At the r2SCAN+rVV10 level, Br4Np (P2/c) shows an average Bader charge of Np of 2.12 e and an average Bader charge of Br of -0.53 e.

According to r2SCAN, Cl2FKMg (P4/mmm) has an average Bader charge of K of 0.87 e, an average Bader charge of Mg of 1.77 e, an average Bader charge of Cl of -0.86 e and an average Bader charge of F of -0.92 e.

At the r2SCAN level, InO6TaTi (P-31c) shows an average Bader charge of In of 2.07 e, an average Bader charge of Ti of 2.34 e, an average Bader charge of Ta of 3.01 e and an average Bader charge of O of -1.24 e.

According to r2SCAN+rVV10, (H3O)Sc(H5O2)F5·2H2O (Pc) has an average Bader charge of Sc of 2.25 e, an average Bader charge of O of -1.26 e, an average Bader charge of H of 0.66 e and an average Bader charge of F of -0.78 e.

According to r2SCAN, Mg2ZnZr (Pmmm) has an average Bader charge of Zr of -0.06 e and an average Bader charge of Zn of -1.99 e.

At the r2SCAN+rVV10 level, Au2SeTe3 (P-1) shows an average Bader charge of Au of -0.20 e, an average Bader charge of Te of 0.22 e and an average Bader charge of Se of -0.27 e.

At the r2SCAN+rVV10 level, InAlSb2 (I-42d) shows an average Bader charge of In of 0.53 e, an average Bader charge of Al of 1.80 e and an average Bader charge of Sb of -1.17 e.

According to r2SCAN, Nd2Rh2In (P4/mbm) has an average Bader charge of Nd of 1.42 e, an average Bader charge of Rh of -1.25 e and an average Bader charge of In of -0.33 e.

According to r2SCAN, Ca2Pd3Sn2 (C2/m) has an average Bader charge of Ca of 1.39 e, an average Bader charge of Pd of -0.86 e and an average Bader charge of Sn of -0.09 e.

At the r2SCAN level, MoSi (P4/nmm) shows an average Bader charge of Mo of 0.16 e and an average Bader charge of Si of -0.16 e.

At the r2SCAN level, AsCa2MgP (Cmc21) shows an average Bader charge of Ca of 1.43 e, an average Bader charge of Mg of 1.57 e, an average Bader charge of As of -2.21 e and an average Bader charge of P of -2.22 e.

According to r2SCAN, InSZr3 (C2/m) has an average Bader charge of Zr of 0.97 e, an average Bader charge of In of -1.24 e and an average Bader charge of S of -1.66 e.

According to r2SCAN, CeH5Pt (Imm2) has an average Bader charge of Ce of 1.89 e, an average Bader charge of Pt of -0.35 e and an average Bader charge of H of -0.31 e.

At the r2SCAN+U level, CoMg14O16V (P4/mmm) shows an average Bader charge of Mg of 1.74 e, an average Bader charge of Co of 1.32 e, an average Bader charge of V of 1.45 e and an average Bader charge of O of -1.70 e.

According to r2SCAN, Al2BaPd2 (I4/mmm) has an average Bader charge of Ba of 1.24 e, an average Bader charge of Pd of -2.18 e and an average Bader charge of Al of 1.56 e.

According to r2SCAN+rVV10, Pb2Se5 (P1) has an average Bader charge of Pb of 0.98 e and an average Bader charge of Se of -0.39 e.

At the r2SCAN+rVV10 level, C26H34N4O6S2 (P-1) shows an average Bader charge of C of 0.32 e, an average Bader charge of H of 0.12 e, an average Bader charge of O of -1.23 e, an average Bader charge of N of -1.33 e and an average Bader charge of S of 0.19 e.

At the r2SCAN level, Ni6SiZr2 (C2/m) shows an average Bader charge of Zr of 1.63 e, an average Bader charge of Ni of -0.53 e and an average Bader charge of Si of -0.09 e.

At the r2SCAN+rVV10 level, Ba5BiAs2 (I4/mcm) shows an average Bader charge of Ba of 1.16 e, an average Bader charge of Bi of -1.92 e and an average Bader charge of As of -1.85 e.

At the r2SCAN level, Ca16Mg12Zn (Cm) shows an average Bader charge of Ca of 1.11 e, an average Bader charge of Mg of -1.28 e and an average Bader charge of Zn of -2.32 e.

According to r2SCAN, AuLa2PdRh (P21/m) has an average Bader charge of La of 1.48 e, an average Bader charge of Rh of -1.09 e, an average Bader charge of Pd of -0.78 e and an average Bader charge of Au of -1.08 e.

At the r2SCAN level, NaLiBaSn (F-43m) shows an average Bader charge of Na of 0.74 e, an average Bader charge of Li of 0.85 e, an average Bader charge of Ba of 1.01 e and an average Bader charge of Sn of -2.60 e.

At the r2SCAN level, MnNiPdAl (I-4m2) shows an average Bader charge of Mn of 0.69 e, an average Bader charge of Ni of -0.75 e, an average Bader charge of Pd of -1.60 e and an average Bader charge of Al of 1.66 e.

According to r2SCAN+rVV10, HgSeSn (Cmme) has an average Bader charge of Hg of -0.01 e, an average Bader charge of Sn of 0.90 e and an average Bader charge of Se of -0.88 e.

According to r2SCAN+rVV10, C12H9Br2O4P (Pc) has an average Bader charge of C of 0.06 e, an average Bader charge of H of 0.15 e, an average Bader charge of P of 3.88 e, an average Bader charge of O of -1.46 e and an average Bader charge of Br of -0.06 e.

At the r2SCAN+rVV10 level, AsNaSr (Pnma) shows an average Bader charge of Na of 0.77 e, an average Bader charge of Sr of 1.37 e and an average Bader charge of As of -2.14 e.

At the r2SCAN level, BiCaF6Na (P3) shows an average Bader charge of Na of 0.91 e, an average Bader charge of Ca of 1.70 e, an average Bader charge of Bi of 2.27 e and an average Bader charge of F of -0.81 e.

At the r2SCAN+rVV10 level, AgLaSe3Sr (Pnma) shows an average Bader charge of Ag of 0.11 e, an average Bader charge of Sr of 1.54 e, an average Bader charge of La of 1.82 e and an average Bader charge of Se of -1.16 e.

At the r2SCAN level, Fe4InIr2Si (P-4m2) shows an average Bader charge of Fe of 0.39 e, an average Bader charge of Ir of -1.39 e, an average Bader charge of In of 0.49 e and an average Bader charge of Si of 0.74 e.

According to r2SCAN+rVV10, BaBr6PbRb2 (P21/c) has an average Bader charge of Rb of 0.85 e, an average Bader charge of Ba of 1.55 e, an average Bader charge of Pb of 1.22 e and an average Bader charge of Br of -0.75 e.

According to r2SCAN+rVV10, K2S2 (P63/mmc) has an average Bader charge of K of 0.81 e and an average Bader charge of S of -0.81 e.

According to r2SCAN, H8Li3N4Na (I-4) has an average Bader charge of Na of 0.84 e, an average Bader charge of Li of 0.88 e, an average Bader charge of N of -1.47 e and an average Bader charge of H of 0.30 e.